First-principles data

Compound	Space group	Case	Functional	Remark	Result
cubic LaNi4Ag intermetallic	F-43m	-	r²SCAN	-	lowest optical phonon frequency at Γ (imaginary shown as negative) 105.3 cm⁻¹
orthorhombic yttrium nickel silicide (YNiSi2)	Amm2	-	HSE06	-	ΔH_f -0.48 eV atom⁻¹
orthorhombic Zr6Se3S	Amm2	-	HSE06+D3(BJ)	-	mean atomic volume 19.6 Å^3/atom
tetragonal MoPt intermetallic	P4/nmm	-	PBEsol	-	ΔH_f -0.23 eV atom⁻¹
YSi2TaO8	I-4	-	HSE06	-	computed band gap 5.02 eV
orthorhombic zirconium molybdenum carbide (ZrMo2C2)	Immm	-	PBEsol	-	bulk resistivity at room temperature 33.9 μΩ cm
tetragonal Pt2AuCu intermetallic	P4/mmm	-	LDA	doubtful: it includes the strain energy of another functional's geometry	ΔH_f 0.01 eV atom⁻¹
tetragonal potassium tantalum nitride (KTaN2)	I-42d	-	PET-MAD-S 1.6+D3(BJ) (machine-learned potential)	-	arithmetic mean of the Voigt and Reuss shear moduli 22.55 GPa; E_Hill 59.66 GPa; C11 113.5 GPa; C12 28.53 GPa; C13 40.72 GPa; C33 67.66 GPa
Ga4As3Bi	P-43m	-	HSE06	-	ΔH_f -0.31 eV atom⁻¹
monoclinic scandium indium aluminum nitride (Sc3In3Al2N8)	P2/m	-	PBEsol	-	arithmetic mean of the Voigt and Reuss shear moduli 123.3 GPa; E_Hill 308.7 GPa; highest zone-center phonon frequency of the computed cell 654.6 cm⁻¹; Poisson's ratio ν_H in the Hill approximation 0.251; isotropic aggregate V_P 7.817 km/s; aggregate shear-wave velocity V_S 4.505 km/s
tetragonal AlIn4PSb4	I-4m2	-	HISS	-	computed direct band gap 0.899 eV
CoSn2	Fm-3m	+0.5% biaxial strain in the (001) plane	WC	-	near-Fermi-level density of states (DOS, window half-width ≈ 0.2 eV) 0.579 states/eV per atom; average band velocity magnitude at E_F 5.623 10⁵ m/s; strain-induced change in total energy 0.590 meV/atom; mean in-plane stress σ_∥ (positive = tensile) 0.954 GPa
tetragonal magnesium copper tin selenide (MgCu2SnSe4)	P-42m	-	r²SCAN	-	ΔH_f -0.61 eV atom⁻¹
trigonal NbTa2SiC4	P3m1	-	PBEsol+DMFT	-	largest paramagnetic-state d-shell local moment at long times 0.106 μB; largest equal-time local magnetic moment of any d shell 1.648 μB; m*/m_band 1.022
trigonal scandium indium nitride (Sc2InN3)	P-3m1	-	evGW0@PBEsol	-	computed band gap 2.28 eV
monoclinic magnesium tantalum niobium nitride (Mg4TaNbN6)	Cm	at 2.5 GPa	PBEsol	-	lowest optical phonon frequency at Γ (imaginary shown as negative) 117.7 cm⁻¹; mean high-frequency relative permittivity 6.519; polarization-averaged long-wavelength refractive index 2.553